r2SCAN+D3(BJ)-ATM predicts that a neutral Cs vacancy in CsAgZrF6 (space group P312) (54-atom cell) has a calculated maximum bandgap in the neighbourhood of the Fermi energy of 4.136 eV and a calculated energy gap between occupied and unoccupied states of 0.000 eV. HISS gives F<sub>N</sub> (next to 3 Mo and 3 Ru) in trigonal TiMo<sub>2</sub>RuN<sub>4</sub> (space group P-3m1, #164) (1/16 substitution) a DOS near E<sub>F</sub> (about ±0.4 eV) of 0.269 states/eV per atom. HSE06 hybrid DFT predicts that monoclinic Ti<sub>2</sub>TaNb<sub>8</sub> (space group C2/m, #12) has a calculated electronic band gap of 0.00 eV. r2SCAN meta-GGA predicts that the (11-20) hexagonal CaYPd<sub>4</sub>Al<sub>2</sub> surface (space group P-6m2, #187) (film thickness 8.6 Å) has a surface energy of 1.30 J/m².